With r2SCAN+D3(BJ), we obtain for Se<sub>S</sub> (site 2 of 4) in hexagonal niobium molybdenum vanadium sulfide (Nb<sub>2</sub>MoVS<sub>8</sub>) [#187] (1 in 24) an a-axis length of 3.263 Å, a c of 24.44 Å, an average of the 3 shortest interatomic distances from the doping site of 2.539 Å and a relative change in mean atomic volume of 0.664 %.

With r2SCAN meta-GGA, we obtain for Ca3MgAg2 [P4/mmm] an a-axis length of 3.684 Å and a c of 12.01 Å.

Calculations on Te substituting for Zn in chalcopyrite ZnSnAs2 [I-42d] (1 in 8) with r2SCAN meta-GGA yield an a-axis length of 5.932 Å, a c of 11.97 Å, an average of the 4 shortest interatomic distances from the doping site of 2.853 Å and a relative change in mean atomic volume of 4.090 %.

Calculations on Ti6CSb2 [P-62m] with r2SCAN meta-GGA yield an a-axis length of 6.985 Å and a c of 3.440 Å.

Calculations on Ti<sub>In</sub> (site 2 of 3) in monoclinic In<sub>3</sub>Ga<sub>5</sub>P<sub>7</sub>Sb [#6] (1 in 6) with r2SCAN meta-GGA yield an a-axis length of 6.891 Å, a length of lattice vector b of 3.998 Å, a c of 13.47 Å, an average of the 4 shortest interatomic distances from the doping site of 2.497 Å and a relative change in mean atomic volume of -1.775 %.

With r2SCAN meta-GGA, we obtain for hexagonal strontium calcium antimonide (Sr<sub>3</sub>Ca<sub>2</sub>Sb<sub>3</sub>) [#193] an a-axis length of 9.426 Å and a c of 7.143 Å.

Calculations on Nb<sub>Ta</sub> in rhombohedral Ta<sub>2</sub>V<sub>3</sub>Ni intermetallic [#166] (1 in 8) with GGA-PBEsol yield an a-axis length of 4.864 Å, a c of 12.38 Å, an average of the 16 shortest interatomic distances from the doping site of 2.925 Å and a relative change in mean atomic volume of 0.064 %.

With r2SCAN meta-GGA, we obtain for Pb substituting for Bi in La5Rh2Bi [Fmmm] (1 in 4) (remark: doubtful: the k-mesh, or the interpolation on it, may be too coarse) an a-axis length of 11.55 Å and a length of lattice vector b of 11.61 Å.